Compound & Case & Functional & Remark & Result \\
\hline
4H-carborundum & Pt$_{Si}$ center, 4H polytype, charge -1, spin 3/2, on the hexagonal site of Si, about C3v symmetry, nucleus: C with 3 Si at 1.84 Å and 1 Pt at 2.09 Å, 2.09 Å from the atom with the most spin & HSE06 hybrid DFT & - & carbon-13 contact hyperfine coupling 13.1 MHz; ¹³C anisotropic hyperfine parameter b (A∥ = a + 2b) 6.13 MHz; atomic spin population (Voronoi partitioning) 0.256 electrons; N$_s$↑ − N$_s$↓ in the atom's PAW sphere 0.009 electrons; integrated p spin density inside the atomic PAW sphere 0.115 electrons \\
diamond (carbon) & Ga$_{C}$ center, charge 0, spin 1/2, about C3v symmetry, nucleus: C with 4 C at 1.49 to 1.56 Å, 1.49 Å from the atom with the most spin, mean of 3 alike & r2SCAN on HSE06 geometries & in a test radical the isotropic part was over 25% off the all-electron value & carbon-13 contact hyperfine coupling -9.41 MHz; ¹³C anisotropic hyperfine parameter b (A∥ = a + 2b) 2.81 MHz \\